DFT results

bare Ru(0001), reaction BuNH2 → C4H10N* + H* (by N-H scission; BuNH2 = butylamine), 1.01 nm² cell / r2SCAN+rVV10 / q$_{Bader}$ of the reacting Ru atom at the transition state 0.23 e / q$_{Bader}$ of the reacting N atom at the transition state -1.05 e / q$_{Bader}$ of the reacting H atom at the transition state 0.01 e